First-principles data

Formula, Space group, Case, Method, Remark, Result
MoC (molybdenum carbide), No. 187, "Cd diffusion by exchange with a vacancy, occupying the C lattice site, associated with a missing C atom", r2SCAN, -, "net atomic charge of Cd from Bader analysis, lowest-energy state -0.01 e; μ(Cd) in the lowest-energy state 0 μB; relaxation volume in the lowest-energy state 14.4 Å^3; shortest Cd-Mo distance in the lowest-energy state 2.40 Å; shortest Cd-C distance in the lowest-energy state 2.49 Å"
extra Cd atom in porous OSG (SiCOH) with CH3:Si = 2:3, -, "q = +2, average of the lowest-energy sites of the cells", r2SCAN, the glass is a bond-switching model, "Bader effective charge of Cd, positive for electron loss 1.40 e; total spin moment M_tot 0.0 μB"